DFT results

## amorphous Ta2O5 with 4.7 OH per nm², carrying the product of O-H* + Ru(dmbd)(CO)3 → O-Ru(CO)3(dmbd·H)*, reaction Ru(CO)3(dmbd·H)* + H2 → RuH(CO)3* + dmbd·H2, supercell area of 1.27 nm²
r2SCAN+rVV10 results
remark: not checked against measurements; a higher saddle may lie on the way; one patch of a glass that a learned potential made; the precursor's own reaction is doubtful; the slab has a lower form
activation barrier relative to the adsorbed state: 0.75 eV
ETS relative to the separated reactants: 0.64 eV

## (0001) surface of β-Si3N4 with 6.0 OH and 6.0 NH groups per square nanometre, reaction O-H* + HfCl4 → O-HfCl3* + HCl, supercell area of 1.50 nm²
optB88-vdW//r2SCAN+rVV10 results
remark: r2SCAN+rVV10 missed its lab check on barriers; a lower path may exist; includes a surface proton's move; the slab has a lower form
activation barrier relative to the adsorbed state: 1.58 eV

## Si0.5Ge0.5 (100) (2x1, H termination, 1 H/dimer atom), reaction Si-H* + SiH(NMe2)3 → Si-SiH(NMe2)2* + HNMe2 (ligand exchange on a hydrogen-ended surface), surface supercell of 1.22 nm²
r2SCAN+rVV10 results
remark: not checked against measurements; one random arrangement of the alloy
Ea from the adsorbed state: 1.14 eV
ETS relative to separated reactants: 0.56 eV
reverse barrier from the adsorbed products: 0.30 eV

## AlN(10-10), with one NH2 on each top Al and one H on each top N, reaction N-AlEt2* + NH3 + NH3 → N-AlEt(NH2)* + C2H6 + NH3 (co-reactant's ligand exchange; following N-H* + AlEt3 → N-AlEt2* + C2H6; the grafted Al is bonded to one N and one NH2 of the surface), 0.93 nm² cell
ωB97M-V//r2SCAN+rVV10 results
remark: r2SCAN+rVV10 missed its lab check on barriers; a higher saddle may lie on the way; a lower path may exist
Ea from the adsorbed state: 2.00 eV
ETS relative to separated reactants: 1.17 eV
reverse barrier from the adsorbed products: 2.64 eV

## hydroxylated hexagonal La2O3(0001), with 10.0 OH per nm², reaction O-Hf(C5H5)(NMe2)2* + H2O → O-Hf(C5H5)(NMe2)(OH)* + HNMe2 (co-reactant's ligand exchange; following O-H* + HfCp(NMe2)3 → O-Hf(C5H5)(NMe2)2* + HNMe2; the grafted Hf is bonded to one O and one OH of the surface), 1.20 nm² cell
RPBE//r2SCAN+rVV10 results
remark: r2SCAN+rVV10 missed its lab check on barriers; the barrier may be largely the molecule's release from another site
Ea from the adsorbed state: 0.31 eV
ETS relative to separated reactants: -0.01 eV
reverse activation barrier with an intermediate as starting state: 0.13 eV

## amorphous SiO2 with 4.1 OH per nm², reaction O-H* + HfCp2Cl2 → O-Hf(C5H5)Cl2* + CpH (HfCp2Cl2 = dichlorobis(cyclopentadienyl)hafnium), 1.45 nm² cell
ωB97M-V//r2SCAN+rVV10 results
remark: r2SCAN+rVV10 missed its lab check on barriers; a higher saddle may lie on the way; one patch of a glass that a learned potential made; the adsorbed and transition states count from slightly different forms of the surface; the slab has a lower form
activation barrier relative to the adsorbed state: 1.58 eV

## hydroxyl-covered α-Al2O3(0001) surface bearing 15.3 bridging OH groups nm⁻², reaction O-H* + InMe3 → O-InMe2* + CH4 (first ligand exchange), surface supercell of 1.37 nm²
rev-vdW-DF2//r2SCAN+rVV10 results
remark: r2SCAN+rVV10 missed its lab check on barriers
Ea from the adsorbed state: 1.03 eV
ETS relative to separated reactants: -0.03 eV
reverse barrier from the adsorbed products: 1.50 eV

## Re(0001) + 3.8 Cl nm⁻² (terrace), etch step *ReCl3 + *Cl → ReCl4(g) (the Re is an adatom, and takes Cl from the terrace), cell area 1.05 nm²
rev-vdW-DF2//r2SCAN+rVV10 results
remark: not checked against measurements; a higher saddle may lie on the way; a structure isn't fully relaxed; the path was followed in a higher electronic state
reaction barrier: 0.72 eV
reverse barrier from the adsorbed products: 0.29 eV

## Si0.75Ge0.25(001) 2×1, Cl-covered, strained to Si, −1.0%, reaction SiCl2(g) + Cl* → SiCl3* (insertion in a surface bond) at a surface Si atom, surface supercell of 2.36 nm²
rev-vdW-DF2//r2SCAN+rVV10 results
remark: not checked against measurements; one random arrangement of the alloy
Ea from the adsorbed state: 0.33 eV
ETS relative to separated reactants: 0.09 eV
barrier for the reverse reaction: 1.44 eV
overall activation energy, largest rise from any state to a later one: 0.33 eV

## amorphous HfO2 with 6.7 OH per nm², carrying the product of Ru(dmbd)(CO)3 → Ru(dmbd)(CO)2* + CO, reaction Ru(dmbd)(CO)2* + H2 → RuH(CO)2(dmbd·H)* (and then RuC8H12O2 leaves to the gas), 1.19 nm² cell
r2SCAN+rVV10 results
remark: not checked against measurements; one patch of a glass that a learned potential made; the precursor's own reaction is doubtful; the saddle may be that of another motion
activation barrier relative to the adsorbed state: 0.96 eV
ETS relative to the separated reactants: 0.88 eV

## amorphous Si2N2O (1.7 NH2/nm², 3.4 OH/nm², 3.4 NH/nm²), reaction N-H* + Si2H6 → N-SiH2(SiH3)* + H2, supercell area of 1.18 nm²
HSE06-D3(BJ)//r2SCAN+rVV10 results
remark: r2SCAN+rVV10 missed its lab check on barriers; its edge-sharing tetrahedra may be unusually reactive; one patch of a glass that a learned potential made; the slab has a lower form
activation barrier relative to the adsorbed state: 1.58 eV
ETS relative to the separated reactants: 1.00 eV

## hydroxylated m-ZrO2(001) [7.5 bridging OH nm⁻²], etch step *Zr + *OH + HF(g) → *Zr-F + H2O(g) (HF turning OH into H2O), cell area 1.07 nm²
HSE06-D3(BJ)//r2SCAN+rVV10 results
remark: not checked against measurements
Ea from the adsorbed state: 0.07 eV
transition state energy with respect to the separated reactants: -0.41 eV
reverse barrier from the adsorbed products: 0.41 eV